compound & space group & system & functional & remark & result \\
\hline
SnInSbSe & R3m & electrons & r2SCAN + SOC & The undoped crystal's own electrons and holes change the coefficient by 10 μV/K or more up to 10²⁰ per cm³ at 300 K, up to 10²⁰ at 600 K and up to 10²⁰ at 900 K, and the second set's often at heavier doping and lower temperature too. Those values, of which some even have their sign reversed, hang on the overlap, and on giving electrons and holes the same relaxation time. r2SCAN can close a real gap. HSE06 gives these bands no gap & 300 K Seebeck coefficient when doped to 1e+18 carriers per cubic centimeter 23 μV/K; 300 K Seebeck coefficient when doped to 1e+19 carriers per cubic centimeter 22 μV/K; 300 K Seebeck coefficient when doped to 1e+20 carriers per cubic centimeter -8 μV/K \\
potassium nitrite (KNO$_2$) & Cm & electrons & HSE06 + SOC & The electrons are so heavy that they may hop rather than move in bands, which the calculation assumes & 300 K Seebeck coefficient when doped to 1e+18 carriers per cubic centimeter -788 μV/K; 300 K Seebeck coefficient when doped to 1e+19 carriers per cubic centimeter -590 μV/K; 300 K Seebeck coefficient when doped to 1e+20 carriers per cubic centimeter -392 μV/K; 300 K Seebeck coefficient when doped to 1e+21 carriers per cubic centimeter -197 μV/K \\